Computed values

formula	symmetry	method	result
Ti2Ca2BaH14	I4/mmm, No. 139	r2SCAN	root-mean-square displacement of Ba along one axis at 298 K 0.092 Å; root-mean-square displacement of Ca along one axis at 298 K 0.089 Å; root-mean-square displacement of Ti along one axis at 298 K 0.071 Å; root-mean-square displacement of H along one axis at 298 K 0.148 Å
AlTaO4	C2/m	r2SCAN	root-mean-square displacement of Al along one axis at 298 K 0.060 Å; root-mean-square displacement of Ta along one axis at 298 K 0.050 Å; root-mean-square displacement of O along one axis at 298 K 0.074 Å